DFT results

Calculations on the isolated Si center in polar HfO2:Si for Δμ(O) = −2 eV with VASP (PBEsol, Makov-Payne) yield a trap depth of the first electron of 0.409 eV, an optical detrapping energy of the first captured electron of 2.01 eV, a correlation energy (U) of -0.104 eV and an E_bind of 0.000 eV.